DFT results

At the DFT-r2SCAN level, Sr2MgZn4Sn3 in P-4m2 shows a dNN(Zn–Sn) of 2.65 Å, a dNN(Mg–Zn) of 2.78 Å and a dNN(Sr–Sn) of 3.43 Å.
According to r²SCAN+rVV10, C8H9BO5 in P-1 has a dNN(H–O) of 0.97 Å, a dNN(C–H) of 1.08 Å, a dNN(C–O) of 1.24 Å, a dNN(B–O) of 1.35 Å and a nearest-neighbour spacing d(C–C) of 1.38 Å.
At the DFT-r2SCAN level, Co3Pt5 in Cmmm shows a dNN(Co–Pt) of 2.63 Å and a nearest-neighbour spacing d(Pt–Pt) of 2.71 Å.
At the DFT-r2SCAN level, PrPdAl in P-62m shows a dNN(Pd–Al) of 2.68 Å and a dNN(Pr–Pd) of 3.04 Å.
At the DFT-r2SCAN level, LiLa2Al3 in R-3m shows a dNN(Li–Al) of 2.88 Å and a nearest-neighbour spacing d(La–La) of 3.29 Å.
According to DFT-r2SCAN, Sc5AsP4 in I4/m has a dNN(Sc–P) of 2.64 Å and a dNN(Sc–As) of 2.68 Å.
According to r²SCAN+U, K3Mn(CO3)(PO4) in P2_1/m has a dNN(C–O) of 1.28 Å, a dNN(P–O) of 1.54 Å, a dNN(Mn–O) of 2.08 Å and a dNN(K–O) of 2.68 Å.
At the DFT-r2SCAN level, Cu3Zn3Ga in Cmmm shows a dNN(Cu–Ga) of 2.49 Å and a dNN(Cu–Zn) of 2.49 Å.
According to DFT-r2SCAN, Ba2NF in R3m has a dNN(Ba–N) of 2.73 Å and a dNN(Ba–F) of 2.93 Å.
At the DFT-r2SCAN level, VRhIrZn in F-43m shows a dNN(Rh–Zn) of 2.60 Å, a dNN(V–Ir) of 2.60 Å and a dNN(V–Rh) of 2.60 Å.
At the DFT-r2SCAN level, Ti10VBi5 in I422 shows a nearest-neighbour spacing d(Ti–Ti) of 2.70 Å, a dNN(V–Bi) of 2.70 Å, a dNN(Ti–V) of 2.76 Å and a dNN(Ti–Bi) of 2.84 Å.
At the DFT-r2SCAN level, Sr2Ag5Ga4 in Fmmm shows a dNN(Ag–Ga) of 2.57 Å and a dNN(Sr–Ga) of 3.34 Å.